AgPdHf in C2/m, monoclinic
functional: r²SCAN
average Hf Bader charge: 1.73 e
average Pd Bader charge: -1.04 e
average Ag Bader charge: -0.68 e

CoCa2 in I4/mmm, tetragonal
functional: r²SCAN
average Ca Bader charge: 1.06 e
average Co Bader charge: -2.12 e

Na3CmF8 in I4/mmm, tetragonal
functional: r²SCAN
average Na Bader charge: 0.91 e
average Bader charge of Cm: 2.74 e
average F Bader charge: -0.69 e

CaGa2Se4 (calcium selenogallate) in I422, tetragonal
functional: r2SCAN+rVV10
average Ca Bader charge: 1.56 e
average Ga Bader charge: 1.07 e
average Se Bader charge: -0.92 e

Mn2Ag3Cl8 in C2/m, monoclinic
functional: r2SCAN+U+rVV10
average Ag Bader charge: 0.70 e
average Mn Bader charge: 1.47 e
average Cl Bader charge: -0.63 e

Sr2AgBi in P4/mmm
functional: r2SCAN+rVV10
average Sr Bader charge: 1.33 e
average Ag Bader charge: -1.06 e
average Bi Bader charge: -1.61 e

AuAgSr2 in P21/m, monoclinic
functional: r²SCAN
average Sr Bader charge: 1.32 e
average Ag Bader charge: -1.12 e
average Au Bader charge: -1.52 e

PuThBa2O6 in C2/m, monoclinic
functional: r2SCAN+U
average Ba Bader charge: 1.56 e
average Th Bader charge: 2.68 e
average Pu Bader charge: 2.42 e
average O Bader charge: -1.37 e